Computed values

Within r2SCAN+rVV10, Hg3P2I2 (space group R-3m) is found to have a ΔEf of -0.17 eV/atom.

SrAl3Ge2 (space group R-3m) was studied in r2SCAN, where its ΔEf equals -0.29 eV/atom.

Au6AlSi (space group Fm-3m) was studied in r2SCAN, where its ΔEf equals 0.06 eV/atom.

Cs4MnFe3O8 (space group P42/m) was studied in HSE06, where its ΔEf equals -1.65 eV/atom.

Zn2TiMoN4 (space group R-3m) was studied in r2SCAN, where its ΔEf equals -0.67 eV/atom.

Ti3As4 (space group C2/m) was studied in r2SCAN+rVV10, where its ΔEf equals -0.81 eV/atom.

YScTe3 (space group R-3) was studied in r2SCAN+rVV10, where its ΔEf equals -1.51 eV/atom.

Within r2SCAN, Zn3Ti2N4 (space group Pmc21) is found to have a ΔEf of -0.91 eV/atom.

Within r2SCAN, CoZn (space group P4/mmm) is found to have a ΔEf of 0.01 eV/atom.

Within r2SCAN+rVV10, Co5Al2Te3 (space group P4/nmm) is found to have a ΔEf of -0.16 eV/atom.

Within r2SCAN, Ta6Co6Al (space group R-3m) is found to have a ΔEf of -0.22 eV/atom.

Within r2SCAN+U, RhVOF4 (space group Cc) is found to have a ΔEf of -2.38 eV/atom.

Within r2SCAN+rVV10, NiMnS2 (space group I-42d) is found to have a ΔEf of -0.72 eV/atom.

Hf3W6Si10O35 (space group C2) was studied in r2SCAN+U, where its ΔEf equals -2.76 eV/atom.

Within r2SCAN, Ti4NbAl (space group P3m1) is found to have a ΔEf of -0.14 eV/atom.

Within r2SCAN+rVV10, InHfSbS5 (space group C2/m) is found to have a ΔEf of -0.99 eV/atom.

Cd3Fe9O16 (space group Pm) was studied in r2SCAN+U, where its ΔEf equals -1.59 eV/atom.

NiAlO2(OH)2 (space group Pmc21) was studied in r2SCAN+U, where its ΔEf equals -1.76 eV/atom.

BiCu2O2(PO4) (space group Pnma) was studied in r2SCAN+rVV10, where its ΔEf equals -1.58 eV/atom.

T′-Nd2CuO4 was studied in r2SCAN+U, where its ΔEf equals -2.90 eV/atom.

Within HSE06, Ti2GeO6 (space group P42/mnm) is found to have a ΔEf of -2.66 eV/atom.

InMo3F12 (space group P21/c) was studied in r2SCAN, where its ΔEf equals -2.66 eV/atom.

Within r2SCAN, MgScTiS4 (space group Imma) is found to have a ΔEf of -1.81 eV/atom.

Ta13Ir12Cu2 (space group I4/mmm) was studied in r2SCAN, where its ΔEf equals -0.56 eV/atom.

Within r2SCAN, YCo3Si (space group I4mm) is found to have a ΔEf of -0.35 eV/atom.

Within r2SCAN+rVV10, 1T'''-MoS2 is found to have a ΔEf of -0.79 eV/atom. Experimentally, MoS2 (P63/mmc) has a formation enthalpy of -0.951 eV/atom (298 K).

Within r2SCAN+rVV10, BaIrGa (space group P4/nmm) is found to have a ΔEf of -0.53 eV/atom.

Within r2SCAN, AgAl3O5 (space group C2/m) is found to have a ΔEf of -2.72 eV/atom.

CaCuO2 (space group P6122) was studied in r2SCAN+U, where its ΔEf equals -1.88 eV/atom.

Within r2SCAN, SrRu2SiBi2 (space group P21/m) is found to have a ΔEf of -0.48 eV/atom.

NiCoAlO4 (space group I-42d) was studied in r2SCAN, where its ΔEf equals -1.96 eV/atom.

Within r2SCAN+rVV10, InTe2 (space group P21/c) is found to have a ΔEf of -0.33 eV/atom.